| Formula | Functional | Remark | Hf-I distance in the transition state (breaking bond) [Å] | Magnitude of the transition state's imaginary frequency (rigid slab) [cm-1] | Net Bader charge on the adsorbate in the transition state [e] | Zero-point correction to the forward barrier [eV] |
|---|---|---|---|---|---|---|
| Hf(HI)NI(ads) → HfNI(ads) + HI(ads) on mixed-terminated (Hf/N) HfN(100) | rev-vdW-DF2 | a lower path, on which other bonds change too, may exist; freeing the products takes more than this barrier; the saddle is mainly another motion than the bond's breaking; a reactant or product has no intact minimum | 3.25 | 20 | -0.82 | 0.04 |